Simulation summary

When BaYAu (space group P4/nmm, No. 129) is calculated with r2SCAN, the formation energy is -0.58 eV/atom.
We ran r²SCAN+rVV10 on CsAgSnCl$_6$ (space group P312, No. 149) and found that its formation energy is -1.37 eV/atom.
We ran r²SCAN+U on CsCaCrF$_6$ (space group Imma, No. 74) and found that its formation energy is -3.48 eV/atom.
We ran r2SCAN on Sc$_6$MgNi$_2$ (space group Immm, No. 71) and found that its formation energy is -0.21 eV/atom.
We ran r²SCAN+rVV10 on NbOI$_2$Br (space group C2, No. 5) and found that its formation energy is -1.33 eV/atom.
We ran r²SCAN+rVV10 on CsAgPaSe$_3$ (space group Cmcm, No. 63) and found that its formation energy is -1.36 eV/atom.
When MgVAsO$_6$ (space group P$\bar{3}$1c, No. 163) is calculated with r2SCAN, the formation energy is -2.14 eV/atom.
When CsAgScCl6 (space group C2) is calculated with r²SCAN+rVV10, the formation energy is -1.82 eV/atom.
We ran r²SCAN+U+rVV10 on Mn$_3$Ga$_2$Cl$_8$ (space group C2/m, No. 12) and found that its formation energy is -1.33 eV/atom.
When Hf4MoC3N2 (space group R-3m) is calculated with r2SCAN, the formation energy is -1.24 eV/atom.
We ran r²SCAN+rVV10 on C$_4$H$_{20}$FO$_4$P (space group I4$_1$/a, No. 88) and found that its formation energy is -0.68 eV/atom.
We ran r2SCAN on Mn2NiSb6 (space group P-31m) and found that its formation energy is -0.03 eV/atom.
When Pt$_5$Zn$_6$ (space group Immm, No. 71) is calculated with r2SCAN, the formation energy is -0.57 eV/atom.
We ran r²SCAN+rVV10 on K$_2$LiScBr$_6$ (space group Fm$\bar{3}$m, No. 225) and found that its formation energy is -1.92 eV/atom.
When TiPtCu (space group Cmcm) is calculated with r2SCAN, the formation energy is -0.61 eV/atom.
When Tl$_6$Se$_2$IBr$_2$ (space group C2/m, No. 12) is calculated with r²SCAN+rVV10, the formation energy is -0.56 eV/atom.